First-principles data

## SrAtF (space group P4/nmm)
r2SCAN shifted to the HSE06 gap + SOC results
n(E ⊥ c) at 589 nm: 2.13
nc(589 nm): 2.02

## Mg4VPd15 (space group No. 123)
DFT (r2SCAN) results
V 3d PDOS per atom integrated over occupied states: 3.7
band center ε_3d − EF of occupied V states: -2.05 eV
Pd 4d PDOS per atom integrated over occupied states: 9.4
band center ε_4d − EF of occupied Pd states: -2.67 eV

## La2Co2SnGeC (space group No. 8)
DFT (r2SCAN) results
L*: 73
CIE 1976 a* coordinate: 2
CIELAB b*: 2
CIE 1976 a,b chroma: 3

## V6CoRh5 (space group No. 71)
DFT (r2SCAN) results
volume per atom: 13 Å^3/atom

## Ba3Pt8In (space group No. 160)
DFT (r2SCAN) results
Fermi-level DOS including spin-orbit effects: 0.30 per eV per atom

## Sr2Pd7In12 (space group No. 174)
DFT (r2SCAN) results
formation enthalpy: -0.6 eV atom⁻¹

## NaCaPaO4 (space group No. 74)
r2SCAN + SOC results
valence-band spin splitting Δv: 0.00 meV
valence-band spin-splitting coefficient α: 0.00 eV Å
conduction-band spin splitting Δc: 0.00 meV
conduction-band spin-splitting coefficient α: 0.00 eV Å

## Ca3Ge(SO4)2(OH)6·3H2O (space group P63/mmc)
hybrid DFT (HSE06) results
theoretical smallest direct gap: 6.78 eV
theoretical band gap including spin-orbit coupling: 6.78 eV

## BaFeAsO (space group No. 129)
DFT (r2SCAN) results
saturation magnetization: 0.040 T
Fermi-level spin polarization: -71 %

## Ti2Fe5GaB2 (space group No. 127)
DFT (r2SCAN) results
plasma frequency: 3.05 eV
r.m.s. Fermi speed: 2.50 ×10⁵ m/s
product of electrical resistivity ρ and carrier mean free path λ: 16.0 ×10⁻¹⁶ Ω m²
smallest principal plasma frequency: 2.03 eV
maximum Drude plasma frequency: 4.43 eV
ρ × λ (best axis): 8.97 ×10⁻¹⁶ Ω m²

## KSrBr3 (space group No. 148)
r2SCAN+rVV10 results
theoretical smallest direct gap: 5.18 eV

## CsIn2NpI6 (space group R3)
r2SCAN+U results
theoretical smallest direct gap: 2.12 eV
theoretical band gap including spin-orbit coupling: 2.21 eV

## BP2H5 (space group P1)
r2SCAN+rVV10 shifted to the HSE06 gap results
threshold energy for direct absorption of 1 per micrometer: 4.24 eV
theoretical absorption onset energy minus bandgap: 0.19 eV
threshold energy for direct absorption of 10 per micrometer: 4.43 eV
direct-transition absorption coefficient α(589 nm): 0.00 per μm
limiting efficiency of a 0.5-micrometre-thick solar cell based on the direct absorption spectrum: 0.0 %

## RhPd12Ag3 (space group No. 123)
DFT (r2SCAN) results
saturation magnetization: 0.24 T
Fermi-level spin polarization: -47 %

## CaNi4Si4 (space group No. 87)
DFT (r2SCAN) results
average Bader volume per Ca atom: 14.6 Å3
average Bader volume per Ni atom: 15.9 Å3
average Bader volume per Si atom: 13.1 Å3

## TmRh4B4 (space group No. 68)
DFT (r2SCAN) results
distance between nearest boron atoms: 1.76 angstrom
dNN(Rh–B): 2.14 angstrom
dNN(Tm–Rh): 2.87 angstrom

## La4PdO7 (space group No. 12)
DFT (r2SCAN) results
linear pressure coefficient of Eg: 10.7 meV/GPa
theoretical band gap volume deformation potential: -1.27 eV
theoretical slope of the minimum direct gap vs. ln(V/V0): -2.52 eV
inverse volume compressibility: 119 GPa

## Sb3TeCl7 (space group No. 8)
r2SCAN+rVV10 results
energy above the hull (EAH): 74 meV/atom
crystal binding energy relative to isolated atoms: 2.70 eV atom⁻¹
crystal density: 3.46 g/cm^3
spin-orbit-corrected formation energy per atom: -0.869 eV atom⁻¹

## Sr3Ga3Ge2NbO14 (space group No. 150)
DFT (r2SCAN) results
Ge 4p PDOS per atom integrated over occupied states: 1.0
normalized first moment of the occupied Ge 4p projected density of states about the VBM: -3.42 eV
Nb 4d PDOS per atom integrated over occupied states: 2.4
normalized first moment of the occupied Nb 4d projected density of states about the VBM: -3.16 eV
O 2p PDOS per atom integrated over occupied states: 5.0
normalized first moment of the occupied O 2p projected density of states about the VBM: -1.77 eV

## Ti8Bi (space group I4/mmm)
DFT (r2SCAN) results
density of states at the Fermi level: 1.02 per eV per atom

## molysite (iron trichloride)
r2SCAN+U+rVV10 shifted to the HSE06 gap results
n(E ⊥ c) at 589 nm: 2.28
nc(589 nm): 2.14

## CaMg6In6 (space group No. 71)
DFT (r2SCAN) results
real part of the dielectric constant at a wavelength of 633 nm: -23
Im(ε) at 633 nm: 29

## CoCuGa2 (space group No. 123)
DFT (r2SCAN) results
remark: metallic, and in good metals electrons carry most of the heat
ratio of bulk modulus to shear modulus: 2.74
longitudinal sound velocity: 5.04 km s⁻¹
vt: 2.50 km s⁻¹
mean sound speed: 2.80 km s⁻¹
Debye temp.: 360 K
glass limit of κ_lat: 1.0 W/mK

## C14H18Br2N2 (space group No. 1)
r2SCAN+rVV10 results
energy spacing of the two uppermost valence bands: 0.03 eV